* O_i at the a-SiO<sub>2</sub>/a-InGaZnO<sub>4</sub> interface (model no. 2), d = 5.2 Å from interface 2 into a-InGaZnO<sub>4</sub>, bonding: 1 O (q = +2), 1 Si + 2 Zn (q = -2): TASK (remark: one site in one model; one charge is only metastable; the glass itself may hold the carrier; its depth differs with its charge; the same calculation in HSE06 missed its lab check) trap energy E<sub>T</sub> − E<sub>V</sub> for the +2/+1 transition, with respect to the a-InGaZnO<sub>4</sub> valence band -0.01 eV